First-principles data

r2SCAN gives SnAgBa<sub>4</sub> (C2/c, monoclinic) a spin polarization of the current of 3 %.